First-principles data

- a-InGaZnO (In:Ga:Zn = 1:1:4), In atom (bonded to 5 O; 3.56 Å from the defect) at an O vacancy (charge 0; the missing O was bonded to 4 Zn; nearest metals Zn at 1.6 Å, Zn at 1.9 Å, Zn at 1.9 Å, Zn at 3.0 Å and In at 3.6 Å): HSE06 on r²SCAN geometries (remark: such values missed their lab check, which had only other elements; a learned potential made the glass) quadrupole coupling C_Q of ¹¹⁵In 186 MHz
- amorphous In-Ga-O with In:Ga = 3:1, In atom (bonded to 5 O; 3.91 Å from the defect) at an O vacancy holding two H (charge 0; as two H on metals; the missing O was bonded to 3 In and 1 Ga; nearest metals In at 2.1 Å, Ga at 2.2 Å, In at 2.3 Å, In at 2.4 Å and In at 3.3 Å): DFT (r2SCAN) (remark: such values missed their lab check, which had only other elements; a learned potential made the glass) quadrupole coupling C_Q of ¹¹⁵In 227 MHz, field-gradient asymmetry η 0.12
- amorphous In-Zn-O with In:Zn = 5:1, In atom (bonded to 5 O; 2.94 Å from the defect) at interstitial H (charge -1; as a hydroxyl; nearest metals Zn at 2.5 Å, In at 2.7 Å, In at 2.9 Å, In at 2.9 Å and In at 3.1 Å): HSE06 on r²SCAN geometries (remark: such values missed their lab check, which had only other elements; a learned potential made the glass; it may ionize in a larger cell; metals trap two of the electrons, and in HSE06 such forms are almost never as stable as charge +1; includes a lasting rearrangement of the glass) quadrupole coupling C_Q of ¹¹⁵In -224 MHz
- amorphous In-Ga-Zn oxide (In:Ga:Zn = 4:1:1), In atom (neighbours O at 2.07, 2.14, 2.14, 2.17 and 2.26 Å; nearest metal In at 3.25 Å; 2.89 Å from the defect) at interstitial H (charge +1; as a hydroxyl; nearest metals Ga at 2.7 Å, In at 2.7 Å, In at 2.8 Å, In at 2.9 Å and In at 3.0 Å): HSE06 on r²SCAN geometries (remark: such values missed their lab check, which had only other elements; a learned potential made the glass; includes a lasting rearrangement of the glass) quadrupole coupling C_Q of ¹¹⁵In -274 MHz, field-gradient asymmetry η 0.79
- amorphous In-Ga-O with In:Ga = 1:1, In atom (bonded to 5 O at 2.03 to 2.23 Å), quenched sample no. 5, free of defects: r²SCAN with semicore states (remark: such values missed their lab check, which had only other elements; a learned potential made the glass) quadrupole coupling C_Q of ¹¹⁵In -134 MHz
- amorphous In-Zn-O with In:Zn = 2:1, In atom (neighbours O at 2.08, 2.12, 2.15 and 2.15 Å; H at 1.85 Å; nearest metal Zn at 3.13 Å; 1.85 Å from the defect) at an O vacancy holding two H (charge 0; as two H on metals; the missing O was bonded to 2 In and 2 Zn; nearest metals Zn at 2.1 Å, In at 2.3 Å, In at 2.5 Å, In at 3.0 Å and Zn at 3.3 Å): HSE06 on r²SCAN geometries (remark: such values missed their lab check, which had only other elements; a learned potential made the glass; includes a lasting rearrangement of the glass) quadrupole coupling C_Q of ¹¹⁵In 251 MHz, field-gradient asymmetry η 0.31
- amorphous In-Ga-O with In:Ga = 2:1, In atom (bonded to 6 O at 2.03 to 2.28 Å), quenched sample no. 8, free of defects: LAK on r²SCAN geometries (remark: such values missed their lab check, which had only other elements; a learned potential made the glass) quadrupole coupling C_Q of ¹¹⁵In -239 MHz
- amorphous In-Ga-Zn oxide (In:Ga:Zn = 3:1:1), In atom (bonded to 6 O at 2.13 to 2.22 Å), defect-free, quenched sample 7: r²SCAN with semicore states (remark: such values missed their lab check, which had only other elements; a learned potential made the glass) quadrupole coupling C_Q of ¹¹⁵In -66 MHz
- amorphous In-Ga-Zn oxide (In:Ga:Zn = 2:3:1), In atom (with a share of the trapped electrons; neighbours O at 2.09, 2.13, 2.15 and 2.62 Å; nearest metal In at 2.88 Å; 3.48 Å from the defect) at interstitial H (charge -1; as a hydroxyl; nearest metals Ga at 2.5 Å, In at 2.6 Å, In at 2.7 Å, In at 3.0 Å and In at 3.2 Å): LAK on r²SCAN geometries (remark: such values missed their lab check, which had only other elements; a learned potential made the glass; it may ionize in a larger cell; metals trap two of the electrons, and in HSE06 such forms are almost never as stable as charge +1; the sign means little, as η is near 1) quadrupole coupling C_Q of ¹¹⁵In -288 MHz, field-gradient asymmetry η 0.95
- amorphous In-Zn-O with In:Zn = 1:1, In atom (bonded to 6 O; 2.93 Å from the defect) at interstitial H (charge -1; as H on metal; nearest metals Zn at 1.6 Å, Zn at 1.6 Å, In at 2.9 Å, In at 2.9 Å and In at 3.2 Å): LAK on r²SCAN geometries (remark: such values missed their lab check, which had only other elements; a learned potential made the glass; usually not the lowest form at this charge; includes a lasting rearrangement of the glass; the sign means little, as η is near 1) quadrupole coupling C_Q of ¹¹⁵In 197 MHz
- amorphous In-Ga-O with In:Ga = 1:2, In atom (bonded to 6 O; 3.97 Å from the defect) at an O vacancy holding two H (charge +2; as one H on metal and a hydroxyl; the missing O was bonded to 3 Ga; nearest metals Ga at 1.8 Å, Ga at 2.3 Å, Ga at 2.7 Å, Ga at 3.0 Å and Ga at 3.0 Å): HSE06 on r²SCAN geometries (remark: such values missed their lab check, which had only other elements; a learned potential made the glass) quadrupole coupling C_Q of ¹¹⁵In 160 MHz
- amorphous In-Ga-Zn oxide (In:Ga:Zn = 2:1:3), In atom (with a share of the trapped electrons; neighbours O at 2.08, 2.21, 2.22 and 2.32 Å; nearest metal Zn at 2.71 Å; 2.45 Å from the defect) at an O vacancy holding one H (charge -1; as H on metal; the missing O was bonded to 2 In and 1 Ga; nearest metals Ga at 2.0 Å, In at 2.4 Å, In at 2.4 Å, Zn at 3.1 Å and Ga at 3.1 Å): HSE06 on r²SCAN geometries (remark: such values missed their lab check, which had only other elements; a learned potential made the glass; it may ionize in a larger cell; metals trap two of the electrons, and in HSE06 such forms are almost never as stable as charge +1; includes a lasting rearrangement of the glass) quadrupole coupling C_Q of ¹¹⁵In -176 MHz, field-gradient asymmetry η 0.65